Calculated properties

Formula & Space group & System & Functional & Remark & Result \\
\hline
bare a-Al₂O₃ & - & surface Al atom (bonded to 3 O, and to Cl of the adsorbate; 0.2 Å below the adsorbate-free surface's top heavy atom) beside intact adsorbed AlCl3, areal coverage of 0.90 per square nanometer & HSE06 ΔSCF on r2SCAN+rVV10 geometries & its lab check passed, but had no case like this; one small patch, and a learned potential made the glass; partly dissociated, with a bond stretched by over 18%; a bond of the surface opens & aluminum 2p3/2 core-electron binding energy shift (ΔCEBE) from the same level in the substrate 0.48 eV \\
unmodified rhodium (111) & - & ordered monolayer of the carboxylic acid C5H10O2 (R-COOH → RCOO* + ½ H2, R = butyl), grafting density 4.02 molecules/nm², 1 per simulation cell & r2SCAN+rVV10 on rev-vdW-DF2 geometries & not checked against measurements & energy of reaction per attached molecule starting from the unfunctionalised substrate and the gas (negative if downhill) -1.30 eV; WF of the uncoated surface 5.25 eV \\
rock salt AlN with Be on 16.7% of the cation sites and Si on 16.7% of the cation sites & - & stress-free, one quasi-random Al32Be8Si8N48 cell & HSE06 on r2SCAN+rVV10 geometries & the same calculation in r2SCAN+rVV10 missed its lab check & energy relative to the wurtzite-type (B4) structure 448.4 meV per formula unit \\
hexagonal BN & - & Si–Si complex (Si_B–Si_B), at the measured lattice, charge +1, spin 1/2, about C1 symmetry, nucleus: N with 3 B at 1.44 to 1.45 Å, 3.77 Å from the atom with the most spin & DFT-HSE06 & - & isotropic ¹⁴N hfcc 1.93 MHz; ¹⁴N dipolar HFCC A_dip (A∥ = A_iso + 2A_dip) 0.39 MHz; ¹⁴N quadrupole coupling constant e²qQ/h -0.06 MHz; spin density integrated over the atom's Voronoi cell 0.010 electrons; integrated s spin density inside the atomic PAW sphere 0.001 electrons; site-projected net spin of p character (PAW sphere) 0.003 electrons \\
SiC & No. 216 & Nb_Si at the Si core of the 30° Shockley partial dislocation, Burgers vector 1/6⟨112⟩, line along ⟨110⟩, glide plane (111), core structure: glide set, with its core atoms paired along the line, one defect per 12.3 Å of line & dielectric-dependent r2SCAN hybrid on r2SCAN geometries & the same calculation in r2SCAN missed its lab check in Si & defect–dislocation binding energy for q = +1, positive for attraction 0.75 eV \\
SiH₃Cl* on Si-terminated C54-TiSi₂(111) precovered by Br* at 8.8 nm⁻² & - & supercell area of 1.36 nm² & optB88-vdW//rev-vdW-DF2 & the same calculation in rev-vdW-DF2 missed its lab check on clean surfaces; the surface itself rearranges; the layer rearranges into a lower form than its reference; a pose with a barely broken bond is lower; an adsorbed state may be short-lived; the search may have missed a lower arrangement of the layer; may include a further rebuilding of the surface; the layer is metastable & ΔE_ads relative to the clean surface (positive = weaker adsorption) -0.05 eV \\
zero-bias MIM junction of FE HfO₂(001) (Pca2_1) with W(110) on both sides & - & 8 cation planes thick, bcc W strained to fit the film, abrupt single-domain model, polarization counted from cubic fluorite, with 1 O removed for each outermost cation at its top interface, polarized toward the top interface & TASK on r2SCAN+rVV10 geometries & not checked against measurements & Δ(E_CBM − E_F) at the top interface relative to the stoichiometric termination -1.92 eV \\
amorphous InGaZnO4 of low density (4.75 g/cm³) & - & O atom (neighbours Ga at 1.87 Å (which has 4 O), In at 2.07 Å (5 O), In at 2.24 Å (6 O); 1.81 Å from the defect) at an O vacancy (charge +2; the missing O was bonded to 2 In and 1 Ga; nearest metals Ga at 2.1 Å, In at 2.3 Å, In at 3.2 Å, In at 3.2 Å and Zn at 4.0 Å), 1 eV broadening, energy scale calibrated to ZnO's measured peak & r2SCAN with a full core hole & not checked against measurements; a learned potential made the glass; includes a lasting rearrangement of the glass & cross section at the 1st of 4 maxima in the O K-edge NEXAFS spectrum 1.08 Mb; peak absorption cross section at the oxygen K edge (2nd peak out of 4) 0.94 Mb; O K-edge XANES peak cross-section (peak 3 of 4) 0.57 Mb; O K-edge absorption cross section at the 4th of 4 peaks 0.52 Mb \\
amorphous GaZnO_x (Ga/Zn = 2/1) & - & O atom (bonded to 2 Ga and 1 Zn; 3.82 Å from the defect) at an O vacancy with two H 3.4 and 5.8 Å away (charge +2; as one H on metal and a hydroxyl; the missing O was bonded to 2 Ga and 1 Zn; the metals nearest to the vacant site are Ga at 1.7 Å, Ga at 2.0 Å, Zn at 2.2 Å, Ga at 3.3 Å and Zn at 3.4 Å) & LAK on r2SCAN geometries & such values missed their lab check; a learned potential made the glass; includes a lasting rearrangement of the glass & ¹⁷O QCC (C_Q) 5.13 MHz \\
non-crystalline In–Ga–Zn oxide with [In]:[Ga]:[Zn] = 2:3:1 & - & Ga atom (bonded to 5 O; 3.76 Å from the defect) at an O vacancy holding one H (charge -1; as H on metal; the missing O was bonded to 1 In, 2 Ga and 1 Zn; nearest metals Zn at 1.6 Å, Ga at 2.0 Å, Ga at 2.1 Å, In at 2.5 Å and Ga at 2.9 Å) & LAK on r2SCAN geometries & such values missed their lab check; a learned potential made the glass; it may ionize in a larger cell; metals trap two of the electrons, and in HSE06 such forms are almost never as stable as charge +1 & ⁷¹Ga C_Q -23.2 MHz \\
reaction SiH₃CH₃* → SiH₂CH₃* + H* on Ru/Si-terminated CsCl-type RuSi(110) precovered with 13.4 O per nm² & - & supercell area of 0.97 nm² & harmonic transition-state theory on r2SCAN+rVV10//rev-vdW-DF2 & the same calculation in rev-vdW-DF2 missed its lab check on clean surfaces' barriers; the surface itself rearranges; the layer rearranges into a lower form than its reference; it may split as it lands; the layer has a lower arrangement that the search missed; counts from the reactant's rearranged layer; the top may be too high, as its layer is in a higher form than the reactant's; may include a further rebuilding of the surface; the barrier may be too low, as DFT didn't follow the whole path & log10 of the rate constant of the forward reaction in s⁻¹ at 200 °C -3.5; log10 of the rate constant of the forward reaction in s⁻¹ at 300 °C -1.0; log10 of the rate constant of the forward reaction in s⁻¹ at 400 °C 0.7 \\
amorphous In-Ga-Zn oxide (In:Ga:Zn = 1:4:1) & - & O atom (of a hydroxyl; neighbours Ga at 1.92 Å (which has 5 O), Ga at 1.92 Å (5 O); H at 0.973 Å; 0.97 Å from the defect) at an O vacancy holding two H (charge +2; as one H on metal and a hydroxyl; the missing O was bonded to 2 Ga and 1 Zn; nearest metals Ga at 1.8 Å, Ga at 1.9 Å, Zn at 2.6 Å, Ga at 2.9 Å and Ga at 3.7 Å) & HSE06 ΔSCF on r2SCAN geometries & a learned potential made the glass; without the cell's charged background, about 0.2 eV higher per unit of positive charge & ΔBE(O 1s) relative to the O mean in the defect-free film 1.75 eV \\
quartz (SiO₂) & No. 154 & Zr–O complex (Zr_Si–Oᵢ), charge -1, spin 1/2, about C1 symmetry, nucleus: Si with 4 O at 1.59 to 1.63 Å, 2.92 Å from the atom with the most spin & DFT-HSE06 & - & spin density integrated over the atom's Voronoi cell 0.000 electrons \\
bulk ZrF4 & C2/c & etch reaction ZrF4(s) + 2 PEt3(g) → ZrF4(PEt3)2(g) & HSE06-D3(BJ)//r2SCAN+rVV10 & only r2SCAN+rVV10 has a lab check's verdict & overall reaction energy per atom removed 0.45 eV \\
Li+Ti co-substituted rocksalt AlN (cation-site fractions: 8.33% Li, 16.7% Ti) & - & cell and ions relaxed to zero stress, single Al₃₆Ti₈Li₄N₄₈ SQS cell & DFT-PBEsol & the same calculation in r2SCAN+rVV10 missed its lab check & energy relative to the wurtzite-type (B4) structure 33.5 meV per formula unit \\
wet-etch step in which aqueous H₂O₂ breaks the Zr-O bond of the ZrO₂ cluster model Zr(OH)F₂-OZr(OH)₃ while keeping its own O-O bond & - & 1 M etchant, 3 more waters treated explicitly, bond from the metal to the incoming group forms first & PBE0-D3(BJ)/SMD//B3LYP-D4 & this method missed its lab check; the change with temperature is unreliable; the metal has fewer neighbors than in many solids, so may react far more easily than its film; the metal may hold too few waters; ωB97M-V's barriers on metals are below measured ones; forms with a further bridge, which can be much lower, were left out & decadic logarithm of the Eyring–Polanyi rate per bond in s⁻¹ at 80 °C with etchant at 1 mol dm⁻³ 3.9 \\